Computed values

formula; space group; system; theory; remark; result
yttrium oxyselenide (Y₂O₂Se); I4/mmm, #139; -; r2SCAN; -; static dielectric constant ε0 36.0
ScCo3B2; P6/mmm; -; r2SCAN, for the best-conducting or the mean polarisation; above a zero of ε1 at 2.70 eV that is too damped to count; lowest plasmon energy (best-conducting or mean polarization) 16.04 eV
Cd₂YbP₂; P-3m1, #164; -; r2SCAN; -; magnetization M 0.00 μB/atom
ZnRuAc₂; Amm2, #38; -; linear response in r2SCAN; -; electron-phonon coupling constant λ (r2SCAN) 0.95
CaGaSi; P-6m2; wavelength: 555, thickness: 10; PBEsol, for the best-conducting or the mean polarisation; above a zero of ε1 at 0.92 eV that is too damped to count; lowest plasmon energy (best-conducting or mean polarization) 13.58 eV
Tl₄KSe₂I; I4/mcm, #140; -; r2SCAN+rVV10; -; average electron effective mass 0.14 m_0
cesium silver antimony iodide (Cs₂AgSbI₆); R-3, #148; -; r2SCAN+rVV10; -; "electron effective mass for density of states calculations 0.51 m_0; effective electron mass mn* in the direction of lowest mass 0.22 m_0; largest principal value of the conduction-band effective mass tensor 0.24 m_0; interband spacing to the next-higher band at the electron band edge 2.37 eV; hole density-of-states effective mass 0.97 m_0; minimum eigenvalue of the hole effective-mass tensor 0.34 m_0"
RhLiS₂; P-3m1, #164; -; r2SCAN; -; heat of formation -0.97 eV/atom
CdScP₈; P-1, #2; -; PBEsol; -; volume 19.4 Å^3/atom
AlTi2N3; I4/mmm; -; PBEsol; -; 300 K nanowire resistivity for a square cross section 8 nm on a side 19.9 μΩ·cm
AgTlSe; Cmce, #64; -; r2SCAN+rVV10; -; theoretical Eg 0.52 eV
MoSi; P2₁3, #198; -; r2SCAN; -; "crystal density 7.19 g/cc; formation energy with respect to competing phases 107 meV atom⁻¹; cohesive energy per atom 5.47 eV/atom; DOS at the Fermi level 0.61 per eV per atom"
Cs₂S₂O₃·H₂O; C2/m, #12; -; r2SCAN; -; optical dielectric constant 2.81
NiY; Cmcm, #63; -; r2SCAN; -; "crystal density 6.10 g/cc; formation energy with respect to competing phases -25 meV atom⁻¹; cohesive energy per atom 4.76 eV/atom; DOS at the Fermi level 0.74 per eV per atom"
Po2O3(CO3); Cmc21; -; r2SCAN+rVV10; -; "lowest optical phonon frequency at Γ -60 1/cm; highest Γ-point phonon frequency including LO–TO splitting 1551 1/cm"
In₂AgS₃Br; Imm2, #44; -; r2SCAN; -; volume 24.1 Å^3/atom
ScLa₃N₄; Cmmm, #65; -; r2SCAN; -; heat of formation -1.51 eV/atom
skutterudite nickel triphosphide; -; -; a learned potential, quasi-harmonic to first order, on a structure that the potential relaxed and DFT didn't; -; "average linear thermal expansion coefficient at 300 K (machine-learning potential) 7.1 ppm/K; mean linear thermal expansion coefficient from 300 to 1000 K predicted by a machine-learning potential 8.1 ppm/K; MLIP-predicted mode-averaged Gruneisen parameter at T = 300 K 1.12; thermal pressure coefficient at 300 K from a machine-learning potential 2.64 MPa/K; linear thermal expansion coefficient along the a axis at 300 K from a machine-learning potential 7.1 ppm/K; linear thermal expansion coefficient along the b axis at 300 K from a machine-learned potential 7.1 ppm/K"
GaAgSiSe₄; I-4, #82; -; r2SCAN+rVV10; -; heat of formation -0.52 eV/atom
KSn2Se4; Cm; -; r2SCAN+rVV10; -; heat of formation -0.70 eV/atom
MoNbSi₄; P4/mmm, #123; -; r2SCAN; -; volume 14.0 Å^3/atom
Hg₂GeSe₄; Pc, #7; -; r2SCAN+rVV10, averaged at 300 K; -; avg. mh* 0.57 m_0
LiCaLaIr3; R3m; -; PBEsol; -; magnetization M 0.00 μB/atom
K₂Zn₂O₉S₂; I4, #79; -; r2SCAN+rVV10; -; magnetization M 0.00 μB/atom